DFT results

Q: What does PET-MAD-S 1.6 (machine-learned potential) give for GeSiCSn [Pmm2, #25]?
A: The volume is 18 Å³/atom.

Task: estimate the PBE result for MgZn3Sn2Si2N8 [C2] (-1.2% uniaxial strain along [100]).
Answer: computed band gap 1.4 eV

Task: estimate the LDA result for ordered Sn0.5Ge0.5 [I-4m2, #119] (+1% (110) biaxial strain).
Answer: volume 22 Å³/atom

Q: What does PBE give for Cr2YKO6 [P4/mmm, #123] (constrained to the RbYCr2O6 lattice)?
A: The magnetic moment is 0.4 μB/atom.